{"formula": "amorphous indium gallium zinc oxide with an atomic ratio of In:Ga:Zn = 10:1:1", "case": "In atom (bonded to 6 O; 3.82 Å from the defect) at an O vacancy holding one H (charge +1; as H on metal; the missing O was bonded to 1 In, 1 Ga and 1 Zn; nearest metals Ga at 1.8 Å, Zn at 2.0 Å, In at 2.2 Å, In at 3.3 Å and In at 3.7 Å)", "xc": "r2SCAN", "remark": "such values missed their lab check, which had only other elements; a learned potential made the glass; the structure isn't a minimum in HSE06", "¹¹⁵In nuclear quadrupole coupling constant (C_Q) [MHz]": 288, "quadrupolar asymmetry parameter ηQ": 0.11}
{"formula": "amorphous indium zinc oxide with an atomic In:Zn ratio of 2:1", "case": "In atom (bonded to 6 O at 2.05 to 2.48 Å), defect-free, quenched sample 3", "xc": "HSE06 on r2SCAN geometries", "remark": "such values missed their lab check, which had only other elements; a learned potential made the glass", "¹¹⁵In nuclear quadrupole coupling constant (C_Q) [MHz]": -296}
{"formula": "amorphous indium gallium oxide with an atomic In:Ga ratio of 2:1", "case": "In atom (bonded to 4 O at 1.99 to 2.20 Å), defect-free, quenched sample 5", "xc": "HSE06 on r2SCAN geometries", "remark": "such values missed their lab check, which had only other elements; a learned potential made the glass", "¹¹⁵In nuclear quadrupole coupling constant (C_Q) [MHz]": -368}
{"formula": "amorphous indium zinc oxide with an atomic In:Zn ratio of 5:1", "case": "In atom (bonded to 6 O; to 5 O without the defect; 2.70 Å from the defect) at interstitial H (charge +1; as a hydroxyl; nearest metals Zn at 2.5 Å, Zn at 2.5 Å, In at 2.7 Å, In at 2.7 Å and In at 2.8 Å)", "xc": "r2SCAN", "remark": "such values missed their lab check, which had only other elements; a learned potential made the glass", "¹¹⁵In nuclear quadrupole coupling constant (C_Q) [MHz]": 213, "quadrupolar asymmetry parameter ηQ": 0.85}
{"formula": "amorphous In2O3", "case": "In atom (bonded to 6 O at 2.18 to 2.30 Å), defect-free, quenched sample 6", "xc": "r2SCAN", "remark": "such values missed their lab check, which had only other elements; a learned potential made the glass", "¹¹⁵In nuclear quadrupole coupling constant (C_Q) [MHz]": 124, "quadrupolar asymmetry parameter ηQ": 0.47}